First-principles data

We ran revTPSS on interstitial Co in MgZr3N (Pm-3m) and found that its single-atom cobalt binding energy in the host is -1.17 eV, its partial atomic volume of a single added Co atom is 5.3 Å^3 and its M_tot(host cell + one Co atom) − M_tot(host cell) is 0.00 Bohr magnetons.
When Co_i in antifluorite Mg2Ge is calculated with r2SCAN (remark: may include the filling of a band), the single-atom cobalt binding energy in the host is -1.54 eV.
We ran r2SCAN on Co_i in 6H-Ta2Ba4O9 (P6_3/m, no. 176) and found that its single-atom cobalt binding energy in the host is -3.09 eV, its partial atomic volume of a single added Co atom is 4.1 Å^3 and its M_tot(host cell + one Co atom) − M_tot(host cell) is 1 Bohr magnetons.
When Co_i in monoclinic Sr3Cs2Cl8 (C2/m, no. 12) is calculated with r2SCAN+rVV10 (remark: for that concentration alone, with the framework broken), the single-atom cobalt binding energy in the host is -3.72 eV.
We ran r2SCAN on Co_i in hexagonal W5N6 (P6_3/mcm, no. 193) and found that its single-atom cobalt binding energy in the host is -1.78 eV, its partial atomic volume of a single added Co atom is 3.6 Å^3 and its M_tot(host cell + one Co atom) − M_tot(host cell) is 2 Bohr magnetons.
We ran r2SCAN on Co_i in orthorhombic Fe5B2 (Cmmm, no. 65) (remark: with one B atom pushed out of its site, with the framework broken) and found that its single-atom cobalt binding energy in the host is -3.83 eV.
We ran r2SCAN on Co_i in tetragonal BeZnGe2N4 (I-4, no. 82) (remark: with the framework broken) and found that its single-atom cobalt binding energy in the host is -5.03 eV.
When Co_i in monoclinic Ni3Fe7 (C2/m, no. 12) is calculated with r2SCAN (remark: with one Fe atom pushed out of its site, with the framework broken), the single-atom cobalt binding energy in the host is -2.58 eV.
We ran r2SCAN on Co_i in rhombohedral Hf2CN (R-3m, no. 166) and found that its single-atom cobalt binding energy in the host is -5.64 eV, its partial atomic volume of a single added Co atom is 14.7 Å^3 and its M_tot(host cell + one Co atom) − M_tot(host cell) is 0.00 Bohr magnetons.
When Co_i in monoclinic Mo2MgO7 (P2_1/c, no. 14) is calculated with r2SCAN, the single-atom cobalt binding energy in the host is -2.07 eV, the partial atomic volume of a single added Co atom is -6.1 Å^3 and the M_tot(host cell + one Co atom) − M_tot(host cell) is 1 Bohr magnetons.
When Co_i in tetragonal Ti5Si2Sb (I4/mcm, no. 140) is calculated with r2SCAN, the single-atom cobalt binding energy in the host is -0.98 eV, the partial atomic volume of a single added Co atom is 11.3 Å^3 and the M_tot(host cell + one Co atom) − M_tot(host cell) is 0.00 Bohr magnetons.
When Co_i in GaN is calculated with r2SCAN, the single-atom cobalt binding energy in the host is -5.99 eV, the partial atomic volume of a single added Co atom is 13.2 Å^3 and the M_tot(host cell + one Co atom) − M_tot(host cell) is 1.18 Bohr magnetons.